Computed values

formula & symmetry & system & functional & remark & result \\
\hline
monoclinic HfO2 & P21/c & Sr on Hf's site next to interstitial H, charge 0, spin 1/2, about C1 symmetry, nucleus: Sr with 7 O at 2.30 to 2.49 Å and 1 H at 2.75 Å, part of the defect, 2.36 Å from the atom with the most spin & DFT-HSE06 & this charge is never the stable one; the sign means little, as η is near 1 & C$_{Q}$(⁸⁷Sr) -78.6 MHz; EFG asymmetry parameter η 0.94 \\
tetragonal strontium titanate & - & technetium atom occupying a titanium lattice site (TcTi), charge +2, spin 1/2, about C1 symmetry, nucleus: Sr with 12 O at 2.65 to 2.87 Å, 3.42 Å from the atom with the most spin & PBEsol on HSE06 geometries & some of the distortion may be the host's own & C$_{Q}$(⁸⁷Sr) 11.8 MHz; Voronoi spin population of the atom 0.002 electrons \\